DFT results

With rev-vdW-DF2, we obtain for an ordered monolayer of the sulfonic acid C10H5F17O3S (R-SO3H → RSO3* + ½ H2, R = 1H,1H,2H,2H-perfluorodecyl) on Al(111) (clean surface) (2.42 molecules per square nanometre, with 1 in the computational cell) (remark: not checked against measurements) a work function of the uncoated surface of 4.26 eV.

Calculations on an ordered monolayer of the alkyne C8H6 (R-C≡CH → RCC* + ½ H2, R = phenyl) on bare Ir(111) (5.24 molecules per nm², 2 per cell) with optB88-vdW on rev-vdW-DF2 geometries (remark: not checked against measurements; noisy by about 0.05 eV) yield a work function of the uncoated surface of 5.77 eV.

With BEEF-vdW on rev-vdW-DF2 geometries, we obtain for an ordered monolayer of the amine C6H7N (R-NH2 → RNH2*, R = phenyl) on bare RuO2(110) (2.55 molecules per nm², 1 per cell) (remark: not checked against measurements; r2SCAN+rVV10's magnetism here may be an artefact) a work function of the uncoated surface of 5.78 eV.

With rev-vdW-DF2, we obtain for an ordered monolayer of the amine C8H19N (R-NH2 → RNH2*, R = octyl) on bare θ-TaN(0001), ending in Ta (5.38 molecules per nm², 2 per cell) (remark: not checked against measurements) a work function of the uncoated surface of 5.29 eV.

Calculations on an ordered monolayer of the phosphonic acid C11H26NO3P (R-PO(OH)2 → RPO3H* + ½ H2, R = 11-aminoundecyl) on Ta(110) (clean surface) (5.21 molecules per square nanometre, with 2 in the computational cell) with optB88-vdW on rev-vdW-DF2 geometries (remark: not checked against measurements; noisy by about 0.05 eV) yield a work function of the uncoated surface of 4.99 eV.

With optB88-vdW on rev-vdW-DF2 geometries, we obtain for an ordered monolayer of the amine C8H19N (R-NH2 → RNH2*, R = octyl) on bare Cu(110) (3.72 molecules per nm², 1 per cell) (remark: not checked against measurements; noisy by about 0.05 eV) a work function of the uncoated surface of 4.75 eV.